Calculated properties

formula; space group; case; theory; remark; result
ZrSi₂ (zirconium disilicide); Cmcm; Sb diffusion by exchange with a vacancy, substitutional on the Si site, bound to V_Si, lattice parameters c < a < b; r²SCAN; -; "Bader charge of Sb in the lowest-energy configuration -1.03 e; local magnetic moment on Sb in the most stable configuration 0 μ_B; relaxation volume in the lowest-energy state 4.7 Å^3; shortest Sb–Si interatomic distance in the most stable configuration 2.58 Å; shortest Sb–Zr interatomic distance in the most stable configuration 2.77 Å"
antimony interstitial in amorphous AlN; -; charge q = +1, average of all cells; r²SCAN; a learned potential made the glass; "Bader charge of Sb at the transition state of migration 0.14 e; total magnetization at the diffusion saddle point 0.0 μ_B; NN distance of Sb (migration transition state, TS) 1.98 Å; saddle-point strain energy of the amorphous network during migration 8.58 eV"
Al1 N2 Ti1; I4₁/amd; Sb diffusion by exchange with a vacancy, ordered compound, not a random alloy, X_N–V_N pair (X = migrating atom); r²SCAN; -; "Bader charge of Sb in the lowest-energy configuration -1.80 e; local magnetic moment on Sb in the most stable configuration 0 μ_B; relaxation volume in the lowest-energy state 25.1 Å^3; shortest Sb–Al interatomic distance in the most stable configuration 2.29 Å; shortest Sb–Ti interatomic distance in the most stable configuration 2.39 Å; shortest Sb–N interatomic distance in the most stable configuration 2.87 Å"
zinc-blende gallium antimonide; F-43m; Cu on the Ga site, charge -2, atom: Sb with 1 Cu at 2.52 Å and 3 Ga at 2.63 Å, 2.5 Å from the defect; r²SCAN; -; "ground-state q_Bader(Sb) -0.23 e; defect-induced change in the Bader charge on antimony 0.08 e"
V₂N (divanadium nitride); P-31m; Sb on the vanadium site; r²SCAN; -; "Bader charge on Sb -0.01 e; magnetic moment on the Sb atom 0 μ_B; relaxation volume 8.8 Å^3; d_min(Sb-N) 2.19 Å; d_min(Sb-V) 2.66 Å"
clean Cu(111); -; Sb atom (bonded to 3 Cu of the surface) of reacted SbBr3 (split into Sb (on Cu) and 3 × Br (on Cu)), adsorption density 1.14 nm⁻²; r²SCAN on r²SCAN+rVV10 geometries; other products may be lower; "Bader atomic charge q(Sb) in the electronic ground state 0.11 e; final-state partial charge on Sb from Bader analysis, including the charge of the core hole -0.17 e; adsorbate Bader electron gain in the core-hole state (overstates charge transfer) 1.28"
Al1 Os1; Pm-3m; Sb diffusion by exchange with a vacancy, substitutional on the Os site, paired with V_Os; r²SCAN; -; "Bader charge on Sb at the saddle point -0.59 e; Sb magnetic moment at the saddle point 0 μ_B; defect relaxation volume in the saddle-point configuration 11.3 Å^3; minimum Sb-Al distance at the transition state 2.74 Å; minimum Sb-Os distance at the transition state 2.81 Å"